Simulation summary

With HSE06, we obtain for the (100) facet of GaBaLiP₂ (C2/m) (21.6 Å film) a calculated energy band gap of 1.20 eV.
Calculations on the (111) facet of Ir₃Ru (Pm3̄m) (6.6 Å film) with HSE06 yield a calculated energy band gap of 0.00 eV.
With HSE03, we obtain for the (11-20) surface of KScSeTe (R3m) (4.1 Å film) a calculated energy band gap of 2.75 eV.
With HSE06, we obtain for a thin film exposing the (100) face of TiGeO₄ (about 9 Å thick (on the ordered crystal's own axes), with Nb for the outermost Ti) a calculated energy band gap of 0.00 eV.
Calculations on Ca4Rh4SnSi2GeN4 (Pm) with HSE03 yield a calculated energy band gap of 0.00 eV.
Calculations on Hf4Fe (I4/m) with r2SCAN+rVV10 yield a calculated energy band gap of 0.00 eV.
Calculations on the (101̄0) facet of SnZn₃Ca₄ (R3̄m) (7.5 Å film) with HISS yield a calculated energy band gap of 0.00 eV.
With HSE12s, we obtain for the (110) facet of C49-titanium disilicide (17.0 Å film) a calculated energy band gap of 0.00 eV. As measured, bulk TiSi2 (C49, Cmcm) has a band gap of 0 eV (metallic, no gap).
With HSE06, we obtain for the (010) facet of SnSrS₂ (P2₁/m) (10.4 Å film) a calculated energy band gap of 1.03 eV.
With r2SCAN+D3(BJ)-ATM, we obtain for the (112̄0) facet of AuLiH₂ (R3̄m) (11.0 Å film) (remark: doubtful: the k-points may have missed a band edge, or a crossing of bands) a calculated energy band gap of 1.13 eV.
Calculations on AlNaSe₂ (C2/c) with PBEsol yield a calculated energy band gap of 2.49 eV.
Calculations on the (010) facet of strontium peroxide (C2/c) (5.7 Å film) with HISS yield a calculated energy band gap of 3.12 eV.
With r²SCAN, we obtain for the (001) facet of GaPtBa (P2₁3) (3.4 Å film) a calculated energy band gap of 0.00 eV.
With HSE06, we obtain for the (112̄0) facet of NiZr₂AsP (P6₃/mmc) (5.7 Å film) a calculated energy band gap of 0.00 eV.
With HSE12, we obtain for the (0001) facet of Al₂ScSi₂ (P3̄m1) (6.2 Å film) a calculated energy band gap of 0.00 eV.
Calculations on the (001) facet of PdSr₂Ba (Cmcm) (20.7 Å film) with r²SCAN yield a calculated energy band gap of 0.00 eV.